| Formula | System | Method | Final-state length of the newly formed Ge–F bond [Å] | Final-state length of the newly formed Ge–H bond [Å] |
|---|---|---|---|---|
| H-terminated Ge(111) (one H per surface Ge atom) | etch step (*Ge)2GeF2 + HF(g) + H2O(g) → (*Ge)GeF3 + *GeH + H2O(g) (HF breaking the Ge-Ge back bond, with H2O as the proton's relay; once the site has reacted with 1 HF), 1.25 nm² cell | r2SCAN+rVV10 | 1.74 | 1.52 |